With B3LYP-D4/C-PCM, we obtain for the intermediate in the aqueous cleavage of the Si-N bond of Si(CH3)3-NHSiH3 (a cluster model of SiCN) by HF2⁻ (3 further explicit waters, etchant at 1 mol/L, associative path; at this point: adduct) a silicon–nitrogen separation along the bond to the leaving group of 2.223 Å, a Si–F bond distance (new bond) of 1.805 Å and an angle subtended at the central atom by the added group and the leaving group of 176 deg.
Calculations on GeH4/β-Ga2O3(010) (clean surface) (molecularly adsorbed at 0.73 per nm²) with RPBE-D3//r²SCAN+rVV10 (remark: not checked against measurements; the surface is metastable, as it has a lower form; at best metastable, as a reacted form is lower in r2SCAN+rVV10) yield a binding energy to the surface (negative if bound) of -0.48 eV.
With PBEsol ΔSCF on r²SCAN+rVV10 geometries, we obtain for a surface O atom (bonded to 2 Zr, and to Si of the adsorbate; 0.3 Å below the adsorbate-free surface's top heavy atom) beside the adsorbed product of the step O-H* + SiMe3(NMe2) → O-SiMe3* + HNMe2 on hydroxylated monoclinic ZrO2(-111), with 4.5 bridging OH per nm² (coverage 0.75 per nm²) (remark: its lab check passed, but had no case like this; the product may have lower forms) a BE(O 1s) relative to E_vac of the surface prior to adsorption (single-line experimental calibration) of 535.47 eV and an O 1s BE shift from the substrate signal of 0.64 eV.
With PBEsol ΔSCF on r²SCAN+rVV10 geometries, we obtain for a surface O atom (bonded to 3 Al, and to Nb of the adsorbate; 0.1 Å below the adsorbate-free surface's top heavy atom; O-Al 1.82 to 1.99 Å, O-adsorbate Nb 2.17 Å) beside reacted NbCl5 (split into Cl4Nb (on Al and O) and Cl (on Al)) on bare α-Al2O3(0001) (coverage 0.73 per nm²) (remark: its lab check passed, but had no case like this; other products may be lower) a BE(O 1s) relative to E_vac of the surface prior to adsorption (single-line experimental calibration) of 536.47 eV and an O 1s BE shift from the substrate signal of 1.01 eV.
Calculations on the gas-phase dissociative electron attachment e⁻ + AlMe2I → AlMe2⁻ + I with B2GP-PLYP-D3(BJ)//ωB97X-D3(BJ) (remark: not checked against measurements) yield a thermochemical threshold at 0 K of 2.96 eV.
Calculations on I atom transfer from adsorbed SiI3OH to the Si-terminated (112) surface of tetragonal MoSi2, leaving SiI2OH* with rev-vdW-DF2 yield a Si-I bond length in the transition state (breaking bond) of 2.85 Å, a TS imaginary mode frequency with a frozen slab (absolute value) of 34 1/cm, a net atomic Bader charges summed over the adsorbate in the transition state of -0.34 e and a zero-point energy contribution to the forward activation barrier of -0.03 eV.
With CCSD(T)//ωB97X-D3(BJ), we obtain for the gas-phase ion-pair formation e⁻ + GeH2(SiH3) → GeH2⁻ + SiH3⁺ + e⁻ (remark: not checked against measurements) a thermochemical threshold at 0 K of 9.09 eV.
Calculations on interstitial N in wurtzite GaN (P63mc) (charge 0, spin 1/2, about Cs symmetry, nucleus: Ga with 4 N at 1.90 to 1.93 Å, 1.9 Å from the atom with the most spin) with r²SCAN on HSE06 geometries (remark: the isotropic part lacks core polarization; in a test radical the isotropic part was over 25% off the all-electron value) yield a ⁶⁹Ga isotropic hyperfine coupling of -80.9 MHz and an axial hyperfine coupling constant b of ⁶⁹Ga (with A∥ = a + 2b) of -3.52 MHz.
Calculations on interstitial Y in amorphous WN (seeded in the largest open-volume sites and relaxed, site-averaged) with r2SCAN (remark: this method missed its lab check; a learned potential made the glass; other atoms move most in some hops; some hops don't start from their lowest state; the glass settled further at some sites; single hops understate the barrier to diffusion) yield a lowest barrier for a single hop of 1.91 eV and a formation energy of the saddle-point configuration of the lowest-barrier hop, with μ_Y = E(bulk Y) of -0.92 eV.
With r2SCAN, we obtain for Ge on Cu's site at the coherent twin boundary on (111) in Cu (Fm-3m) a Bader charge of Ge at the site nearest the fault plane of -0.05 e, a dNN(Ge), site closest to fault plane of 2.548 Å, a Bader charge of Ge far from the fault of -0.04 e, a shortest bond length of Ge in the bulk-like region away from the fault of 2.548 Å and a ΔV_rel at a site remote from the fault plane of 3.6 Å3.
Calculations on Rh(111) under 3% of biaxial tension with PBEsol yield a workfunction of 5.21 eV.
With ωB97M-V//ωB97X-D3(BJ), we obtain for the gas-phase dissociation HfCl3(StBu)⁻ → HfCl3 + StBu⁻ (remark: not checked against measurements) a reaction energy for dissociation at 0 K of 3.01 eV.
Calculations on the aqueous equilibrium [In(C2H3O2)(H2O)5]²⁺ + C2H3O2⁻ ⇌ [In(C2H3O2)2(H2O)4]⁺ + H2O (ligand, in any protonation state: acetate) with ωB97M-V/SMD//B3LYP-D4 with no outer waters (remark: this method missed its lab check; the method's mean absolute error on like measurements is 8.1 log units) yield a log₁₀ K_bind (25 °C) of 10.1 and a standard-state reaction Gibbs free energy (25 °C) of -57.4 kJ/mol.
With rev-vdW-DF2, we obtain for the reaction Ta(NH3)I2* → Ta(NH2)(HI)I* on N-terminated ε-TaN(10-11) (remark: this method missed its lab check; the barrier may be far too high, as the path may not begin at the reactant's lowest pose; only an estimate, as no saddle converged) an activation energy from the adsorbed reactant of 1.99 eV.
Calculations on the hydrolysis of the Si–H bond of the silicon cluster model Si(SiH3)F2-H in water (+3 explicit H2O, pure H2O, associative) with LC-ωPBE-D3(BJ)/SMD//B3LYP-D4 (remark: this method missed its lab check; the change with temperature is unreliable) yield a log10(k_Eyring/s⁻¹) per bond at 80 °C in pure water of 2.0 and a log10(k_Eyring/s⁻¹) per bond at 160 °C in pure water of 2.6.
Calculations on a C atom (bonded to 3 H and C; one of 2 alike) of intact adsorbed iPrOH on pristine Co(0001) (adsorption density 1.19 nm⁻²) with r²SCAN ΔSCF on r²SCAN+rVV10 geometries (remark: not checked against measurements; the hole is probably overscreened in this small cell) yield a core-level C 1s binding-energy shift (relative to C bonded to 3 H and C in gaseous iPrOH, after adding the adsorbate-free surface's work function) of -0.74 eV and a final-state (screening) part of the C 1s shift (relative to C bonded to 3 H and C in gaseous iPrOH, after adding the adsorbate-free surface's work function) of -2.01 eV.
Calculations on the BCC Mo(110)/FCC Cu(111) contact with 45.2 × 10¹⁴ atoms/cm² of interfacial oxygen (from bottom to top, interface supercell of 11:14 surface cells, strain no more than 1.7%, close-packed rows 4° off those of the crystal before) with PBEsol + Landauer transport (remark: the same calculation in r2SCAN missed its lab check on sharp joins of pure metals; an idealized interface; its magnetic state is unsure; a lower structure may exist) yield a RA product of 14.9 fΩ m², an average electron reflection coefficient, incident from the bottom Mo of 94.7 %, a 1 − T̄ for electrons incident from the upper Cu (T̄ = mean transmission probability) of 94.3 % and a Landauer conductance per unit cross-sectional area of 0.06333 ×10¹⁵ S/m².
Calculations on one sodium atom on an unsupported 1T-PtS2 monolayer with two sulfur vacancies, one on each side, at the closest possible distance with RPBE on r²SCAN+rVV10 geometries (remark: not checked against measurements; the empty opening is metastable) yield a cross-layer diffusion barrier starting at the landing site of 2.52 eV.
With rev-vdW-DF2//r²SCAN+rVV10, we obtain for the reaction Cl* + H* → HCl(g) (recombinative desorption) at two neighbouring atoms of a step's edge (Si-Cl and Ge-H) on otherwise H-covered Si(001)-2×1 with unrebonded SB steps (4.73 nm² cell) (remark: r2SCAN+rVV10 missed its lab check on barriers; a spin crossing wasn't calculated; a state with two lone dangling bonds may have a lower, spin-polarized form; its electronic state is in doubt; no saddle was found) a forward reaction barrier, Ea,fwd of 2.76 eV.
With rev-vdW-DF2, we obtain for the reaction Ir(EtCp)* → Ir* + (EtCp)* on Al/Ir-terminated IrAl(110) (remark: this method puts whole depositions too far uphill) a surface reaction energy ΔE, each adsorbate in its own cell of 1.04 eV.
With r²SCAN-D4//ωB97X-D3(BJ), we obtain for gaseous AlF3(C2H4) (name: (ethylene)trifluoroaluminium) (remark: not checked against measurements) a vertical ionization potential of 11.88 eV, an adiabatic ionization energy (cation is a weakly bound complex of fragments) of 10.41 eV, an adiabatic EA with rearrangement of the anion of 1.55 eV and a vertical photodetachment energy of the anion in its rearranged form of 2.84 eV.
Calculations on the reaction Al(CH3)3* → Al(CH3)2* + CH3* on Al/Ni-terminated NiAl(110) precovered with 1.2 iPr-amd per nm² (1.64 nm² cell, iPr-amd: N,N'-diisopropylacetamidinate) with RPBE//rev-vdW-DF2 (remark: the saddle has no imaginary mode on a rigid slab) yield a saddle-point energy with respect to the gaseous reactant of 1.58 eV.
Calculations on an isolated pair of neutral I and Ir atoms (lowest electronic state found, relative to the separate atoms) with scalar-relativistic LDA (remark: not checked against measurements) yield a pair interaction energy at an interatomic distance of 0.4 Å of 8684.0 eV, a pair interaction energy at an interatomic distance of 0.45 Å of 6035.3 eV, a pair interaction energy at an interatomic distance of 0.5 Å of 4344.9 eV, a pair interaction energy at an interatomic distance of 0.6 Å of 2417.2 eV, a pair interaction energy at an interatomic distance of 0.7 Å of 1391.3 eV and a pair interaction energy at an interatomic distance of 0.8 Å of 823.5 eV.
Calculations on the etch reaction ZrF4(s) + 4 HI(g) → ZrI4(g) + 4 HF(g) of ZrF4 bulk phase (C2/c) with rev-vdW-DF2//r²SCAN+rVV10 (remark: only r2SCAN+rVV10 has a lab check's verdict) yield an overall energy of reaction per atom etched of 3.21 eV.
Calculations on the reaction HOF(g) → OF(g) + H(g) with CCSD(T)//ωB97X-D3(BJ) (remark: not checked against measurements) yield a ΔE_diss(0 K) of 4.22 eV.
With rev-vdW-DF2, we obtain for the reaction MoOCl4(g) + 2 SiH(CH3)3(g) → Mo(s) + 2 SiCl2(g) + CO(g) + 5/2 H2(g) + 5 CH3(g) (remark: this method missed its lab check, putting depositions too far uphill) a ΔE_rxn (electronic) of 14.08 eV, a reaction free energy ΔG(T = 200 °C, pi = 1 bar for each gas) of 7.83 eV, a reaction free energy ΔG(T = 300 °C, pi = 1 bar for each gas) of 6.74 eV and a reaction free energy ΔG(T = 400 °C, pi = 1 bar for each gas) of 5.64 eV.
Calculations on the surface reaction SiCl3OCH(CH2N(CH3)2)(CH3)(ads) → SiCl2OCH(CH2N(CH3)2)(CH3)(ads) + Cl(ads) on δ-Ni2Si(100) (Ni termination, b < a < c setting) with r²SCAN+rVV10//rev-vdW-DF2 (remark: not checked against measurements) yield a surface reaction energy ΔE, each adsorbate in its own cell of -1.55 eV.
Calculations on the gas-phase dissociative electron attachment e⁻ + Ti(NEtMe)3 → Ti(NEtMe)2⁻ + NEtMe with PBE0-D3(BJ)//ωB97X-D3(BJ) (remark: not checked against measurements) yield a thermochemical threshold at 0 K of 3.16 eV.
With LC-ωPBE-D3(BJ)/SMD//B3LYP-D4, we obtain for the aqueous cleavage of the Si-As bond of Si(OH)3-AsH2 (a cluster model of arsenic-doped silicon) by HF2⁻ (3 added explicit waters, c(etchant) = 1 mol/L, along the associative path) (remark: this method missed its lab check; the change with temperature is unreliable) a log10(k_Eyring/s⁻¹) per bond at 80 °C with 1 mol/L etchant of 2.3.
Calculations on interstitial Al in amorphous InGaZnO4 (total cell charge +3, mean over cells of the lowest-energy site) with r2SCAN (remark: this method missed its lab check; a learned potential made the glass) yield a shortest interatomic distance from Al of 1.76 Å.
With r2SCAN, we obtain for wurtzite Al0.67Sc0.33N alloyed with Ga at 33.3% of the cation sites (fully relaxed, one Sc16Al16Ga16N48 SQS, uniform switching through the layered hexagonal (P6_3/mmc) structure) (remark: not checked against measurements) a polarisation switching barrier of 161.2 meV per formula unit and an energy of the switched state relative to the initial state, with the dopant sites unchanged of 0.5 meV per formula unit.
Calculations on an O atom (bonded to 1 In and 3 Zn; 3.12 Å from the defect) at an O vacancy holding one H (charge +1; as H on metal; the missing O was bonded to 1 In, 1 Ga and 2 Zn; nearest metals Zn at 1.9 Å, In at 2.0 Å, Ga at 2.9 Å, Zn at 3.5 Å and Zn at 3.6 Å) in a-InGaZnO (In:Ga:Zn = 5:1:6) with LAK on r²SCAN geometries (remark: such values missed their lab check; a learned potential made the glass; includes a lasting rearrangement of the glass) yield an electric quadrupole coupling constant C_Q of the O-17 nucleus of -1.23 MHz.